Q: What does DFT-r2SCAN give for Fe8 Ir1 Nb3 (P3m1)?
A: The local magnetic moment on Ir is 0.56 μB.

Q: What does r2SCAN+U give for Ag3 Cl6 Mn1 (P21/c)?
A: The local magnetic moment on Mn is 4.35 μB.

Task: estimate the DFT-r2SCAN result for Ac1 Ba1 O6 Pu1 (P-31c).
Answer: local magnetic moment on Pu 1.17 μB and local magnetic moment on O -0.06 μB

Q: What does DFT-r2SCAN give for V2FeGa (Ama2)?
A: The local magnetic moment on Fe is 2.14 μB.

Task: estimate the r2SCAN+U result for Na2Cu(NO3)4 (P21/c).
Answer: local magnetic moment on Cu 0.69 μB

Q: What does r2SCAN+U give for KTl2UBr6 (R3)?
A: The local magnetic moment on U is 2.79 μB.

Q: What does r2SCAN+U give for KTl2NpBr6 (P21/c)?
A: The local magnetic moment on Np is 3.78 μB.

Q: What does r2SCAN+rVV10 give for K4 Mn1 Np3 Te8 (R-3m)?
A: The local magnetic moment on Mn is 4.56 μB and the local magnetic moment on Np is 3.71 μB.

Task: estimate the DFT-r2SCAN result for Au1 Ca1 Y2 (Cmcm).
Answer: local magnetic moment on Ca 0.09 μB and local magnetic moment on Y 0.13 μB

Q: What does r2SCAN+U give for Ca2MnScO6 (P21/c)?
A: The local magnetic moment on Mn is 2.49 μB.

Task: estimate the r2SCAN+rVV10 result for O15 P5 V1 (Pc).
Answer: local magnetic moment on V 0.79 μB

Task: estimate the DFT-r2SCAN result for Cs1 Np1 O6 W1 (Imma).
Answer: local magnetic moment on Np 1.77 μB

Task: estimate the DFT-r2SCAN result for iron tetraboride (FeB4) (P63/mmc).
Answer: local magnetic moment on Fe 1.23 μB

Task: estimate the r2SCAN+U result for VPO4·H2O (C2/c).
Answer: local magnetic moment on V 1.53 μB

Q: What does DFT-r2SCAN give for Cu1 Fe5 Pt6 (Cmmm)?
A: The local magnetic moment on Cu is 0.07 μB.

Task: estimate the r2SCAN+U result for Ag3 F6 I2 Mn1 (C2/m).
Answer: local magnetic moment on Mn 2.53 μB and local magnetic moment on I -0.06 μB